Crystal	Space group	Case	Theory	Remark	Result
stannite copper cobalt tin selenide	-	-	LDA	-	calculated E_LUMO − E_HOMO 0.000 eV
BiAg₂NaBr₆	R3, rhombohedral	Pt-for-Na substitution, 1 in 4	r²SCAN	-	calculated E_LUMO − E_HOMO 0.000 eV
Al₆Ga₄P₅Sb₅	Cm, monoclinic	As-for-P substitution (site 4 of 5), 10% As	r²SCAN-L	-	calculated E_LUMO − E_HOMO 0.159 eV
GaInP₂	R3m, rhombohedral	S-for-P substitution (site 6 of 8), 12.5% S	GGA-PBEsol	-	calculated E_LUMO − E_HOMO 0.000 eV
GaIn₇As₄Sb₄	Pm, monoclinic	-	B3LYP	-	calculated E_LUMO − E_HOMO 0.153 eV
BiK₃O₄	P1̄, triclinic	-	r²SCAN	-	calculated E_LUMO − E_HOMO 1.843 eV
CoB₂SnO₆	R3̄, rhombohedral	N-for-O substitution, 1 in 18	HSE06	-	calculated E_LUMO − E_HOMO 2.595 eV; total spin moment ms of the cell 10 Bohr magnetons; maximum site-projected spin moment 2.813 Bohr magnetons
Ga4AlAs2Sb3	Cm	neutral Ga vacancy (next to 1 As and 3 Sb), 30-atom cell	PBEsol+D3(BJ)	-	calculated E_LUMO − E_HOMO 0.000 eV
Bi₂Sb₂Te₃	R3̄m, rhombohedral	neutral Sb vacancy, 28-atom cell	MS0	-	calculated E_LUMO − E_HOMO 0.000 eV
rock-salt cadmium(II) selenide	-	Cu-for-Cd substitution, 1 in 16	r²SCAN+D3(BJ)-ATM	-	calculated E_LUMO − E_HOMO 0.000 eV
In₃NP₂	P3m1, trigonal	neutral In vacancy (site 4 of 6), 36-atom cell	LAK	-	calculated E_LUMO − E_HOMO 0.000 eV
In₆P₅As	Pm, monoclinic	S-for-P substitution (site 2 of 5), 1 in 10	GGA-PBEsol	-	calculated E_LUMO − E_HOMO 0.000 eV
kesterite copper zinc tin selenide	I4̄, tetragonal	-	OFR2	doubtful: the k-points may have missed a band edge, or a crossing of bands	calculated E_LUMO − E_HOMO 0.043 eV
Ge₃Si₁₃	Pmm2, orthorhombic	neutral Li interstitial defect, 32-atom cell	GFN1-xTB (tight binding)	-	calculated E_LUMO − E_HOMO 0.000 eV
ZnTe₂V₂O₁₀	P1̄, triclinic	neutral O vacancy (site 1 of 5), 30-atom cell	HSE06	-	calculated E_LUMO − E_HOMO 2.123 eV; total spin moment ms of the cell 2 Bohr magnetons
Ta2O5	Cmmm	Pd substituting for Ta, 8.33% Pd	MS0	-	calculated E_LUMO − E_HOMO 0.225 eV